HSE06 gives LaZnAl in C2/m (remark: doubtful: it includes the strain energy of another functional's geometry) a formation enthalpy of -0.38 eV per atom.
r²SCAN-L gives the barium iron lead sulfide Ba₃Fe₂PbS₉ in #164 (remark: doubtful: it includes the strain energy of another functional's geometry) a formation enthalpy of -1.03 eV per atom.